Calculated properties

## RuHf2Ge2 (space group P4/mbm), neutral Ru-site vacancy (V(Ru)), 30-atom supercell, elemental reference states
SevenNet-0 (machine-learned potential) results
ΔEf: 1.27 eV

## Li4OBr2 (space group I4/mmm)
r²SCAN results
mean atomic volume: 15.0 Å³ per atom